Computed values

LaFeAl4 (space group Pmma), (001) surface, 20.7 Å film by AM05 => work function φ 2.61 eV
ordered CdS₀.₂₅Te₀.₇₅ (space group Pmm2), Bi-on-Te substitution (site 2 of 2), 1 in every 12 substituted by DFT-PBEsol (remark: doubtful) => substitution energy 1.84 eV
Gd₃SbO₃ (space group C2/m) by HSE03 (remark: not the ground state) => highest spin magnetic moment among all atomic sites 6.933 μ_B
Pd₃ZrGe₂ (space group Pmc2₁), Al-on-Ge substitution (next to 8 Pd and 1 Zr), 1 in every 8 substituted by DFT (r2SCAN) => electronic DOS in a window of about ±0.4 eV centered on the Fermi energy 0.521 states/eV per atom
InKSe (space group Cmcm), (001) slab, 13.0-Å-thick slab by DFT (r2SCAN) => surface energy per unit area 0.44 J m⁻²
HfRhNi2 (space group P4/mmm), Mn substituting for Rh, 1 in 8 by DFT (r2SCAN) => electronic DOS in a window of about ±0.4 eV centered on the Fermi energy 0.474 states/eV per atom, electron spin polarization in an energy window around E_F -42.29 %, highest spin magnetic moment among all atomic sites 3.692 μ_B
CdGeTeO₆ (space group P312), F-on-O substitution, 1 in every 18 substituted by SCAN+rVV10 (remark: doubtful: it includes the strain energy of another functional's geometry) => substitution energy 0.18 eV
Hf5NbFe4 (space group P4/mmm) by DFT (r2SCAN) => cell volume per atom 16.2 A^3/atom
Al₅Ni₂Ti₄ (space group P2/m) by MACE-MPA-0 (machine-learned potential) (remark: doubtful: it relaxed to a cell whose proportions differ from the given one's by over 8%) => formation energy -0.43 eV atom⁻¹
ScPdGa (space group P-6m2), neutral Sc vacancy, 36-atom cell by HISS => electronic DOS in a window of about ±0.4 eV centered on the Fermi energy 0.416 states/eV per atom
Rb2TeBr4I2 (space group I4/m) by GW (G₀W₀@PBEsol) => theoretical E_gap 3.10 eV
TaSmNaKO₅ (space group P4/nmm), (100) slab, 11.3-Å-thick slab by DFT (r2SCAN) => net magnetization 0.56 μB/atom